DFT-HSE06 gives C on O's site in beta-Ga2O3 (space group C2/m) (charge +3, spin 1/2, on the O site with 3 Ga at a mean 1.91 Å, about C1 symmetry, nucleus: Ga with 5 O at 1.88 to 2.04 Å, 2.48 Å from the atom with the most spin) (remark: this charge is never the stable one; the isotropic part lacks core polarization) an isotropic ⁶⁹Ga hyperfine coupling a of -31.7 MHz and an axial ⁶⁹Ga hyperfine coupling b (A∥ = a + 2b) of 7.31 MHz.